trigonal MoWSn₂S₈ [P3m1, trigonal], -1.5% uniaxial deformation along [1-100]; r²SCAN+D3(BJ) (remark: doubtful: the cells may differ in a second way, such as a distortion that only some of them made, so their differences needn't come from the stated change); energy relative to the unstrained cell 2.146 meV/atom
trigonal W₂Sn₂S₃Se₅ [P3m1, trigonal]; HSEsol; theoretical band gap 0.00 eV